| Formula | Space group | Method | Result |
|---|---|---|---|
| CaGa₂Se₄O₁₂ | P1̄ | DFT-r2SCAN | CB effective mass m_e* at 3° from the a* direction 1.2 m_0; conduction-band effective mass at 5° from [011] 3.5 m_0; electron effective mass at 29° from the normal to the ac plane 22 m_0 |
| CsCaSmCl6 | P-31c | r2SCAN+rVV10 | conduction-band effective mass parallel to the ab plane 7.2 m_0; effective electron mass in the c direction 25 m_0 |
| CaAgTl₂Cl₅ | Cmc2₁ | r2SCAN+rVV10 | m_e* along a 0.36 m_0; effective electron mass in the c direction 0.65 m_0; m_e* along b 38 m_0 |
| AlLiNaF₅ | C2/c | DFT-r2SCAN | conduction-band effective mass at 6° from [101̄] 0.61 m_0; electron effective mass perpendicular to that direction 0.62 m_0 |
| HgAgLi₂F₈ | P1̄ | DFT-r2SCAN | conduction-band effective mass at 2° from [11̄0] 5.4 m_0; electron effective mass at 13° from the normal to the ab plane 27 m_0 |
| silicon diarsenide (SiAs₂) | Pnma | r2SCAN+rVV10 | m_e* along b 0.13 m_0; effective electron mass in the c direction 0.63 m_0; m_e* along a 1.8 m_0 |
| IrAsP | P2₁/c | DFT-r2SCAN | CB effective mass m_e* at 3° from the a* direction 0.55 m_0; m_e* along b 1.2 m_0; conduction-band effective mass at 3° from the c axis 1.4 m_0 |
| BiAgCa₂S₄ | Fmm2 | DFT-r2SCAN | effective electron mass in the c direction 0.15 m_0; m_e* along a 0.21 m_0; m_e* along b 3.1 m_0 |